CsCl-type RhMg (#221); PBE; mean density of states in a window of roughly ±0.2 eV centred on EF 0.650 states/eV per atom; ⟨vF⟩ 5.815 10⁵ m/s
Ir₃Zr (#221), on the lattice of TaIr3; SCAN; mean density of states in a window of roughly ±0.2 eV centred on EF 0.576 states/eV per atom; ⟨vF⟩ 5.846 10⁵ m/s
AlTiN₂ (#129), on the lattice of ScAlN2; r2SCAN; mean density of states in a window of roughly ±0.2 eV centred on EF 0.245 states/eV per atom
ScAg2 (I4/mmm); optB86b-vdW; mean density of states in a window of roughly ±0.2 eV centred on EF 0.404 states/eV per atom; ⟨vF⟩ 5.114 10⁵ m/s